First-principles data

Task: estimate the LAK ΔSCF on r2SCAN geometries result for a Ga atom (with a share of the trapped electrons; neighbours O at 1.86, 1.87 and 1.92 Å; nearest metal Ga at 2.44 Å; 1.45 Å from the defect) at an O vacancy (charge 0; the missing O was bonded to 2 Ga and 1 Zn; nearest metals Ga at 1.5 Å, Ga at 1.6 Å, Zn at 1.9 Å, Zn at 3.1 Å and Ga at 3.7 Å) in low-density amorphous structure of InGaZnO4 at 5.24 grams per cubic centimetre (remark: not checked against measurements; a learned potential made the glass).
Answer: ΔE_B(Ga 2p) with respect to the pristine-film Ga average -0.17 eV

Task: estimate the ωB97M-V//ωB97X-D3(BJ) result for the gas-phase dissociative electron attachment e⁻ + AcOMe → CH3C(O)OCH2 + H⁻ (parent molecule: methyl acetate) (remark: not checked against measurements; a structure keeps a stray imaginary mode).
Answer: 0 K thermochemical limit for the reaction 3.41 eV

Q: What does ωB97M-V//r2SCAN+rVV10 give for the reaction SiH2(g) + H* → SiH3* (insertion in a surface bond) at a surface Si atom on H-terminated Si0.5Ge0.5(001)-(2×1) at the in-plane lattice parameter of Si (−2.0% strain) (2.36 nm² cell) (remark: not checked against measurements; a structure isn't fully relaxed; one random arrangement of the alloy)?
A: The reaction energy from separated reactants to product is -2.68 eV.

Q: What does DFT-r2SCAN give for the Σ37 (743)[-111] symmetric tilt grain boundary in fcc Al?
A: The nearest-neighbour Al–Al spacing (minimum) is 2.54 Å.

Task: estimate the DFT-r2SCAN result for S at the coincidence heterointerface formed by Ta-terminated trigonal Ta2N(0001) and Cu(111) (substituting for Cu 1.0 Å from the interface plane, one solute atom per 0.72 nm², matched at 13:9 surface cells, rotated by 13.9°, Ta2N strained by -1.2% and -1.2%) (remark: not checked against measurements; an idealized interface, with no sites tried inside the Ta2N).
Answer: ΔE_seg (bulk Cu substitutional reference, negative = exothermic segregation) -0.54 eV

Q: What does PBE0-D3(BJ) give for the gas-phase reaction Hf(NMe2)2 → Hf(NMe2) + NMe2?
A: The reactant Hf-N distance to the leaving group is 1.986 Å, the total Wiberg-Mayer bond order to the dissociating ligand is 1.12, the relaxed bond force constant k_relaxed for the bond that dissociates is 344 N/m, the sum of Bader atomic charges over the leaving ligand in the reactant is -0.61 e and the vertical electronic dissociation energy (unrelaxed fragments) is 397 kJ mol⁻¹.

Q: What does PBE0-D3(BJ)//ωB97X-D3(BJ) give for the gas-phase ion-pair formation e⁻ + NEt3 → CH3CH2N(CH2)CH2CH3⁺ + CH3⁻ + e⁻ (parent molecule: triethylamine) (remark: not checked against measurements)?
A: The 0 K thermochemical limit for the reaction is 8.66 eV.

Task: estimate the RPBE//rev-vdW-DF2 result for the reaction TaF* → Ta* + F* on Si-terminated TaSi2(10-12) (remark: the top lies below the separated reactants or products).
Answer: activation energy from the adsorbed reactant 1.32 eV

Q: What does DFT-HSE06 give for the Cu_i defect in bromellite (BeO) (remark: a lower state may be missing; the carriers may be the host's own; less sure for a partly filled d or f shell; a charge may not be stable; the host's gap may be too narrow; this method missed its lab check)?
A: The charge-state transition level (+3/+2) referenced to the VBM is 0.11 eV and the charge-state transition level (+3/+2) under the CBM is 9.46 eV.

Task: estimate the a mean-field microkinetic model on r2SCAN+rVV10//rev-vdW-DF2 (worse than guessing on published processes) result for thermally activated (plasma-free) ALD of WSi2 on tetragonal WSi2(112) with Si termination, half-cycles in the order WOCl4, SiH2I2 (doses: 10 Pa for 2 s then 100 Pa for 10 s, with 5 s purges) (remark: this model missed its lab check; some by-products' volatility is assumed; saturation is unsure, as dense layers rebuild the surface; no growth of WSi2, with solid SiO2 favoured; that may be false, as this functional puts deposition too far uphill; not yet steady).
Answer: net growth per cycle of silicon at a deposition temperature of 300 °C 0.036 atoms/nm², net growth per cycle of tungsten at a deposition temperature of 300 °C 0.00 atoms/nm², net growth per cycle of silicon at a deposition temperature of 400 °C 0.00 atoms/nm² and net growth per cycle of tungsten at a deposition temperature of 400 °C 0.00 atoms/nm²

Task: estimate the HSE06 ΔSCF on r2SCAN+rVV10 geometries result for a C atom (bonded to 3 H and C) of gaseous ethylbenzene (PhEt) (isolated molecule).
Answer: C 1s binding energy (referenced to the vacuum level, calibrated to one measured line) 290.46 eV and C 1s core-level shift with respect to C bound to 4 H atoms in gaseous CH4 -0.38 eV

Task: estimate the transition-state theory on r2SCAN+rVV10 (no better than guessing on published processes) result for the initial uptake of bis(cyclopentadienyl)cobalt with no inhibitor on clean Cu(111) surface versus an a-Al2O3 surface with 7.2 OH groups per nm² (precursor at 10 Pa) (remark: this method missed its lab check on sticking probabilities; first steps on ideal surfaces, not a film's selectivity; one patch of a glass that a learned potential made; the slab has a lower form; this approach missed its lab check on selectivity; uptake on Cu(111) may be too high).
Answer: decadic logarithm of the uptake rate ratio r(Cu(111))/r(Al2O3) at 150 °C 7.3, decadic logarithm of the uptake rate ratio r(Cu(111))/r(Al2O3) at 250 °C 5.3 and decadic logarithm of the uptake rate ratio r(Cu(111))/r(Al2O3) at 350 °C 4.2

Q: What does DFT-r2SCAN give for wurtzite AlN doped with 8.33% La on the cation sites ((0001) film at 0% biaxial strain, one quasi-random Al44La4N48 cell) (remark: the same calculation in r2SCAN+rVV10 missed its lab check)?
A: The electronic dielectric constant in the basal plane is 4.65 and the optical dielectric constant along the c-axis is 4.80.

Task: estimate the DFT-r2SCAN result for a substitutional nitrogen impurity (N_O) in amorphous In2O3 (charge +1, as N bonded to an O, with O bonded to In at 2.32 Å, In at 2.33 Å, In at 2.41 Å, In at 2.57 Å, and N bonded to In at 2.13 Å, In at 2.19 Å, In at 2.23 Å) (remark: a learned potential made the glass).
Answer: O–N bond length 1.533 Å, ω_max of the defect (harmonic, host fixed) 751 cm^-1, q_Bader of that O -0.91 e and q_Bader of that N -0.88 e

Q: What does scalar-relativistic r2SCAN give for an isolated pair of neutral B and Ge atoms (lowest electronic state found, classical scattering by the repulsive part of the potential, by centre-of-mass energy) (remark: not checked against measurements)?
A: The transport cross section at 100 eV is 2.06 Å², the transport cross section at 300 eV is 1.10 Å², the transport cross section at 1000 eV is 0.501 Å² and the transport cross section at 3000 eV is 0.199 Å².

Task: estimate the r2SCAN+rVV10//PBE0-D3(BJ) result for the gas-phase reaction cyclo[C(CH2CH3)CH2CH2CH2CH2CH] → cyclo[C(CH2CH3)CH2CH2CH2CHCH] + H (remark: not checked against measurements).
Answer: reaction enthalpy at 298 K 320.0 kJ mol⁻¹